ordered Sc0.5Al0.5N [R-3m, No. 166], (11-20) surface, 9.1 Å thick; WC (remark: doubtful: it includes the strain energy of another functional's geometry); surface energy 2.98 J/m2
CaZnF4 [I41/a], (001) surface, 5.6 Å film; DFT (PBE); surface energy 0.38 J/m2
L10 IrV, (110) surface, 9.6 Å thick; DFT (PBE) (remark: doubtful: it includes the strain energy of another functional's geometry); surface energy 2.96 J/m2
Ta2NbAl9 [C2/m, No. 12], (100) surface, 4.2 Å thick; DFT-LDA; surface energy 2.46 J/m2
Rh2CdPb3 [Fmm2, No. 42], (110) surface, 7.5 Å thick; MACE-MPA-0 (machine-learned potential); surface energy 0.66 J/m2
NbN [I41md], (110) surface, 5.1 Å film; r2SCAN meta-GGA; surface energy 2.96 J/m2
niobium diarsenide [C2/m, No. 12], (100) surface, 12.3 Å thick; DFT (PBEsol) (remark: doubtful: it includes the strain energy of another functional's geometry); surface energy 1.64 J/m2
ZnSnO3 [C2/m], (001) surface, 7.5 Å film; DFT (PBE) (remark: doubtful: it includes the strain energy of another functional's geometry); surface energy 0.83 J/m2
TaGa2Al [I-4m2, No. 119], (100) surface, 5.7 Å thick; PET-OMat-S (machine-learned potential); surface energy 1.67 J/m2
AgCu3O2 [R-3m, No. 166], (0001) surface, 6.1 Å thick; PBE+U (remark: doubtful: it includes the strain energy of another functional's geometry); surface energy 0.22 J/m2
Mg3STe2 [P-3m1], (11-20) surface, 6.0 Å film; WC (remark: doubtful: it includes the strain energy of another functional's geometry); surface energy 0.80 J/m2
Hf5CN4 [I4/m], (110) surface, 15.3 Å film; DFT (PBE); surface energy 2.05 J/m2